Simulation summary

| Crystal | Symmetry | System | Functional | Remark | Result |
|---|---|---|---|---|---|
| diamond cubic Si | Fd-3m | Se on Si's site next to interstitial H, charge +1, C3v symmetry, local vibrational mode: the 2nd highest of 2, a bend or wag of H across its bond to Si, 2-fold degenerate | DFT-r2SCAN | - | kinetic energy distribution (KED) fraction for the H atom in the defect 0.98 |
| polar orthorhombic (Pca21) Hf0.5Zr0.5O2 with Fe on 6.25% of the cation sites and compensating vacancies on 1.56% of the O sites | - | stress-free, one quasi-random Hf15Zr15Fe2O63 cell, uniform polarization reversal through the tetragonal structure | r2SCAN+rVV10 | not checked against measurements; the tetragonal structure is distorted | ferroelectric switching energy barrier 45.5 meV per formula unit; energy difference between the reversed and initial states at fixed dopant positions 7.2 meV per formula unit; switched charge density along c divided by two (P_s) 49.5 μC/cm2 |
| gaseous Nb(NtBu)Cl | - | name: (tert-butylimido)chloroniobium | r2SCAN-D4//ωB97X-D3(BJ) | not checked against measurements; a ground state's spin is unsure | adiabatic electron affinity 1.42 eV; E(neutral) − E(anion) at the anion's equilibrium geometry 1.78 eV |
| (Mg, Ta)-codoped w-AlN with Mg on 25% and Ta on 12.5% of cation sites | - | (0001) layer biaxially strained by -1%, one Al₃₀Mg₁₂Ta₆N₄₈ quasirandom cell, no configurational averaging | r2SCAN+rVV10 | not checked against measurements | longitudinal wave velocity along the c axis at constant electric displacement 8.14 km s⁻¹ |
| an isolated pair of neutral Se and Os atoms | - | lowest electronic state found, relative to the separate atoms | scalar-relativistic Hartree-Fock | not checked against measurements | two-body interaction energy at 0.35 Å separation 8840.7 eV; two-body interaction energy at 0.4 Å separation 6050.1 eV; two-body interaction energy at 0.45 Å separation 4270.4 eV; two-body interaction energy at 0.5 Å separation 3059.1 eV; two-body interaction energy at 0.6 Å separation 1597.4 eV; two-body interaction energy at 0.7 Å separation 891.9 eV |
| product complex of the gas-phase protolysis Ir(acac)(CO)2 + N2H4 → Ir(NH2NH)(CO)2 + Hacac | - | singlet; Hacac: acetylacetone (enol), acac: acetylacetonate | ωB97X-D3(BJ) | - | Ir–O separation for the bond that undergoes scission in the reaction 3.75 Å; Mayer bond order of the reaction's scissile Ir–O bond 0.00; H–N separation for the bond that undergoes scission in the reaction 4.18 Å; Mayer bond order of the reaction's scissile H–N bond 0.00; Ir–N separation for the bond created by the reaction 2.03 Å; Mayer bond index of the Ir-N bond that the reaction creates 1.29 |
| bare copper(111) versus amorphous HfO₂, OH coverage 6.7 nm⁻² | - | initial uptake of HfI4 after the inhibitor 3-hexyne (100 Pa; a full layer wherever it stays), 10 Pa precursor partial pressure | transition-state theory on rev-vdW-DF2//r2SCAN+rVV10 (no better than guessing on published processes) | this method missed its lab check on sticking probabilities; first steps on ideal surfaces, not a film's selectivity; one patch of a glass that a learned potential made; this approach missed its lab check on selectivity; uptake on Cu(111) is rough; uptake on HfO2 may be too high | log10(R_Cu(111)/R_HfO₂) for uptake at 150 °C 0.0; log10(R_Cu(111)/R_HfO₂) for uptake at 350 °C -0.9 |
| one Cu atom on free-standing pristine monolayer 1H-MoS2, at 2% biaxial tension | - | - | HSE06+rVV10 on r2SCAN+rVV10 geometries | not checked against measurements | penetration barrier through the sheet from the landing site 3.26 eV |
| gaseous ZrBr2 | - | name: zirconium dibromide | r2SCAN-D4//ωB97X-D3(BJ) | not a one-electron transition, so may not be a spectrum's first strong band | vertical ionisation energy (VIE) 7.49 eV |
| rhodium silicide | P2₁3, No. 198 | Si substituting for Rh and paired with an Rh self-interstitial, lowest-energy configuration found | PBEsol + dilute-defect thermodynamics with r2SCAN vibrations | not checked against measurements | log10 of the equilibrium defect concentration per lattice site at 400 °C in the stoichiometric crystal -35.7; base-10 logarithm of the equilibrium number of defects per lattice site at 400 °C in off-stoichiometric material with 0.2 at.% excess rhodium -41.0; base-10 logarithm of the equilibrium number of defects per lattice site at 400 °C in off-stoichiometric material with 0.2 at.% excess silicon -28.9 |
| Hf(NEt2)4 adsorbed on TiN(111), with a full layer of O in the places of the next N, and H on one O in three | - | coverage 0.62 per nm², reacted: HfC16H42N4 (with H2 from the surface, on O) | rev-vdW-DF2 | not checked against measurements; an idealized termination; other products may be lower | energy of reactive adsorption from the gas phase, negative for exothermic adsorption -2.33 eV |
| amorphous Al2O3 with 7.2 OH per nm² | - | reaction [C6H5O]* + MoO2Cl2 → Cl* + [C6H5O]MoO2Cl at a full inhibitor layer of phenol (bound by phenol + OH* → C6H5O* + H2O; 3.6 per nm²), 1.11 nm² cell | optB88-vdW//r2SCAN+rVV10 | not checked against measurements; from a constrained structure, not a true saddle; one patch of a glass that a learned potential made; the products lie above the transition state; the slab has a lower form | transition-state energy referenced to the reactants at infinite separation 0.07 eV |